First-principles data

[r2SCAN+rVV10] elemental tin in Cmmm, orthorhombic: mass density = 7.12 g/cm3, crystal binding energy relative to isolated atoms = 3.37 eV atom⁻¹, density of states at the Fermi energy = 0.482 per eV per atom [observed: Sn (tetragonal, I41/amd): cohesive energy = 3.14 eV per atom; Sn (white tin (β, body-centred tetragonal), I41/amd): density = 7.3 g/cm³]
[r²SCAN] B2TeSe in R3m: mass density = 4.88 g/cm3, energy relative to the most stable decomposition products = 173 meV/atom, crystal binding energy relative to isolated atoms = 4.28 eV atom⁻¹
[r²SCAN] trizirconium tetranitride in P63/m, hexagonal: mass density = 4.59 g/cm3, energy relative to the most stable decomposition products = 161 meV/atom, crystal binding energy relative to isolated atoms = 6.82 eV atom⁻¹ [observed: Zr3N4 (cubic (c-Zr3N4), I-43d): density = 7.15 g/cm³]
[r²SCAN] tetragonal triiron boride in I-4, tetragonal: mass density = 7.53 g/cm3, energy relative to the most stable decomposition products = 37 meV/atom, crystal binding energy relative to isolated atoms = 5.19 eV atom⁻¹, density of states at the Fermi energy = 0.51 per eV per atom [observed: density = 7.3 g/cm³ (tetragonal)]
[r2SCAN+rVV10] CsY2AgSe4 in Cmcm, orthorhombic: mass density = 5.41 g/cm3, energy relative to the most stable decomposition products = 39 meV/atom, crystal binding energy relative to isolated atoms = 4.64 eV atom⁻¹
[GGA-PBEsol] Sc2NiRu2Si in Cmcm, orthorhombic: mass density = 7.10 g/cm3, energy relative to the most stable decomposition products = 10 meV/atom, density of states at the Fermi energy = 0.63 per eV per atom
[r2SCAN+rVV10] CuInTeS in I212121, orthorhombic: mass density = 5.58 g/cm3, energy relative to the most stable decomposition products = 47 meV/atom, crystal binding energy relative to isolated atoms = 3.53 eV atom⁻¹
[optB88-vdW] rhombohedral Sb2Te3 in R-3m: mass density = 6.11 g/cm3 [observed: density = 6.44 g/cm³ (tetradymite)]